Calculated properties

With DFT (r2SCAN), we obtain for TlSrSCl (R3m) a formation energy of -1.8 eV per atom. With DD-r2SCANH, we obtain for K2Na2OSe (P4mm) (-0.8% biaxial strain in the (100) plane) a computed smallest direct gap of 4.191 eV. Calculations on CaLa2AuAl3Ge2 (Amm2) with PET-OMat-S (machine-learned potential) yield a formation energy of -0.7 eV per atom. Calculations on Sc3As2S (Immm) with optB88-vdW (remark: doubtful: it includes the strain energy of another functional's geometry) yield a formation energy of -1.7 eV per atom.